DFT results

According to TASK, an O vacancy with added N near the interface of amorphous Al2O3 on bixbyite In2O3(001) (1.2 Å into the amorphous Al2O3 from interface 1) (remark: one site in one model; a metastable level in HSE06; includes a wider rearrangement of the stack; the same calculation in HSE06 missed its lab check) has an ε(+4/+3) above EV of bixbyite In2O3 of 1.12 eV and an ε(+3/+2) above EV of bixbyite In2O3 of 0.07 eV.